Computed values

When MgBeTe2 (I-42d) is calculated with HSE06, the static dielectric constant is 8.